DFT results

| Compound | Symmetry | System | Method | Remark | Result |
|---|---|---|---|---|---|
| amorphous mixed oxide of indium, gallium and zinc in the atomic proportions 2:1:1 | - | O atom (bonded to 1 Ga and 3 Zn; 2.64 Å from the defect) at an O vacancy with one H 2.1 Å away (charge -1; as H on metal; the missing O was bonded to 2 Ga and 1 Zn; the metals nearest to the vacant site are Ga at 1.6 Å, Zn at 1.9 Å, Ga at 1.9 Å, Ga at 2.7 Å and Zn at 3.4 Å) | r2SCAN meta-GGA | not checked against measurements; a learned potential made the glass; it may ionize in a larger cell; metals trap two of the electrons, and in HSE06 such forms are almost never as stable as charge +1; without the cell's charged background, about 0.2 eV higher per unit of positive charge; with the core hole its sign may differ | initial-state O 1s binding energy relative to the average for oxygen in the defect-free film 0.26 eV; O 1s binding energy shift in the initial-state approximation, relative to the same atom without the defect -0.27 eV |
| ordered Hf0.5Zr0.5O2 | Pc | Ge incorporated on the Hf sublattice, μ_tot(q = +1) = 1 μB, μ_tot(q = 0) = 0 μB | HSE06 hybrid DFT | the host also self-traps holes; such energies were too low in their lab check | E_abs for hole photoemission to the valence band from q = +1 (vertical) 2.22 eV |